- SrRu2AsP (I4mm): r2SCAN meta-GGA average imaginary part of the interband relative permittivity (800–2500 nm) 12
- orthorhombic intermetallic PtAu6In (Amm2, No. 38): r2SCAN meta-GGA average imaginary part of the interband relative permittivity (800–2500 nm) 36
- tetragonal intermetallic Ti2MnGa (P4/mmm, No. 123): r2SCAN meta-GGA average imaginary part of the interband relative permittivity (800–2500 nm) 25
- rhombohedral Sc2SbSe (R-3m, No. 166): r2SCAN meta-GGA average imaginary part of the interband relative permittivity (800–2500 nm) 8.1
- YAu6In (Pmm2): r2SCAN meta-GGA average imaginary part of the interband relative permittivity (800–2500 nm) 50
- trigonal intermetallic Sc3Cu2Ga (P-3m1, No. 164): r2SCAN meta-GGA average imaginary part of the interband relative permittivity (800–2500 nm) 15
- Pd4CuTe (Cmcm): r2SCAN meta-GGA average imaginary part of the interband relative permittivity (800–2500 nm) 50
- monoclinic Ti5NbC5 (titanium niobium carbide) (C2/m, No. 12): r2SCAN meta-GGA average imaginary part of the interband relative permittivity (800–2500 nm) 27